Calculated properties

Task: estimate the r²SCAN+rVV10 result for CuPdTe₃ (space group P2₁/m, monoclinic).
Answer: average net Bader charge per Cu atom 0.21 e, average net Bader charge per Pd atom -0.15 e and average net Bader charge per Te atom -0.02 e

Q: What does r²SCAN give for ScNb₃In₂C₂ (space group P3m1, trigonal)?
A: The Fermi-level density of states is 0.24 per eV per atom.

Task: estimate the r²SCAN+rVV10 result for SnGe₂Se₃ (space group P2₁/m, monoclinic).
Answer: n(Se 4p) per atom summed over filled states 4.4 and occupied Se 4p band center relative to the valence band maximum -3.22 eV

Q: What does r²SCAN give for Y₂ScGa₂ (space group C2/m, monoclinic)?
A: The Y 4d partial density of states at the Fermi level per eV per Y atom is 0.69, the Sc 3d partial density of states at the Fermi level per eV per Sc atom is 0.80, the Ga 4s partial density of states at the Fermi level per eV per Ga atom is 0.013 and the Ga 4p partial density of states at the Fermi level per eV per Ga atom is 0.30.

Task: estimate the r²SCAN+rVV10 result for Ca₂SBr₂ (space group R3̄m, rhombohedral).
Answer: mn* parallel to the (001) plane 0.58 m_e

Task: estimate the r²SCAN result for Cs₂LaMg₃F₁₂ (space group R3̄m, rhombohedral).
Answer: E_form -3.53 eV per atom

Q: What does r²SCAN give for Zr₆CrBi₂ (space group P6̄2m, hexagonal)?
A: The Bader volume averaged over Zr sites is 19.3 Å³, the Bader volume averaged over Cr sites is 23.6 Å³ and the Bader volume averaged over Bi sites is 33.1 Å³.

Q: What does r²SCAN+rVV10 give for AmO₂F₂ (space group R3̄m, rhombohedral)?
A: The distance between the nearest americium and oxygen atoms is 1.71 Å and the distance between the nearest americium and fluorine atoms is 2.39 Å.

Q: What does HSE give for clinoatacamite dicopper chloride trihydroxide?
A: The calculated band gap Eg is 3.84 eV.

Q: What does r²SCAN give for orthorhombic magnesium silicon nitride (space group Pna2₁, orthorhombic)?
A: The stiffness coefficient c11 is 332 GPa, the stiffness coefficient c12 is 151 GPa, the stiffness coefficient c13 is 76.0 GPa, the stiffness coefficient c22 is 321 GPa, the stiffness coefficient c23 is 117 GPa and the stiffness coefficient c33 is 340 GPa.

Q: What does r²SCAN give for K₃Cu₈S₆ (space group C2/m, monoclinic)?
A: The incompressibility is 44 GPa.

Task: estimate the r²SCAN result for TbMo₆Se₈ (space group R3̄, rhombohedral).
Answer: Fermi-level density of states 0.51 per eV per atom